Computed values

Q: What does SevenNet-l3i5 (machine-learned potential) give for hexagonal BiSbNi2 in P-6m2?
A: The mixing energy relative to BiNi and SbNi in the P63/mmc structure is 4.345 meV per atom.